DFT results

Formula; Space group; System; Theory; Remark; Energy of substitution [eV]
ordered Mg₀.₂₅Cd₀.₇₅Te; Amm2, #38; substitutional bismuth on the tellurium site (Bi_{Te}) (next to 2 Cd and 2 Mg), 1 out of 16; HSE06; doubtful: it includes the strain energy of another functional's geometry; 2.70